{"compound": "gaseous SiMe2(SiH3)", "system": "name: dimethyl(silyl)silicon", "method": "ωB97X-D3(BJ)", "Si(center)–C(ligand) distance [angstrom]": 1.881, "Si–Si interatomic distance [angstrom]": 2.321, "C-Si-C angle (at the central atom) [degrees]": 110, "C-Si-Si angle (at the central atom) [degrees]": 113}
{"compound": "gaseous SiPhCl3⁻", "system": "doublet, anion of: trichloro(phenyl)silane", "method": "ωB97X-D3(BJ)", "Si(center)–C(ligand) distance [angstrom]": 1.901, "minimum center–ligand bond length r(Si–Cl) [angstrom]": 2.118, "center-to-ligand d_max(Si–Cl) [angstrom]": 2.270, "smallest C–Si–Cl bond angle [deg]": 97, "max. bond angle C-Si-Cl [deg]": 104, "minimum bond angle θ(Cl–Si–Cl) [deg]": 96}